First-principles data

* CuCl(110), reaction Cu* + Cl* + Hdmae(g) → Cu(dmae)* + HCl(g) (dmae = 2-dimethylaminoethoxide) at a top Cu atom (originally bonded to 3 Cl), 1.60 nm² cell: rev-vdW-DF2//r2SCAN+rVV10 (remark: not checked against measurements; the whole slab distorted, so it may not be the real surface) reaction energy of ligand uptake 0.24 eV
* YF3(010) with one added YF3 unit, reaction Y* + F* + CH4(g) → Y(CH3)* + HF(g) at the added Y atom (originally bonded to 6 F), 1.66 nm² cell: HSE06-D3(BJ)//r2SCAN+rVV10 (remark: not checked against measurements) reaction energy of ligand uptake 2.66 eV
* bare NiO(100), reaction NiCl2* + NH3(g) → NiCl2(NH3)* at a top Ni atom (originally bonded to 5 O), 1.38 nm² cell: r2SCAN+rVV10 (remark: not checked against measurements) reaction energy of ligand uptake -1.11 eV
* β-ZrF4(100) carrying one extra ZrF4 formula unit, reaction ZrH2* + F* + SiH4(g) → ZrH3* + SiH3F(g) at the added Zr atom (originally bonded to 6 F), 1.54 nm² surface cell: RPBE//r2SCAN+rVV10 (remark: not checked against measurements) reaction energy of ligand uptake 0.68 eV